Simulation summary

* ZnRh3CaSr (R3m): HSE06 atomic volume 18.4 Å3/atom